Compound, Space group, Theory, States at the Fermi level per eV per atom of its element (Sc 3d), States at the Fermi level per eV per atom of its element (Sn 5s), States at the Fermi level per eV per atom of its element (Sn 5p), States at the Fermi level per eV per atom of its element (Si 3p)
Sc5Sn3Si, P63/mcm, DFT-r2SCAN, 0.71, 0.007, 0.26, 0.25